Simulation summary

| Compound | Symmetry | Functional | K0 [GPa] |
|---|---|---|---|
| Ag1 Br1 C1 Sr2 | P4/mmm | PET-OMAD-S (machine-learned potential) | 45 |
| AuCu3-type YIn3 | Pm-3m | LDA | 71 |
| KLaSn2O6 (potassium lanthanum tin oxide) | Fm-3m | r²SCAN | 173 |
| HfVTaN3 (hafnium vanadium tantalum nitride) | P3m1 | PET-OMat-S (machine-learned potential) | 258 |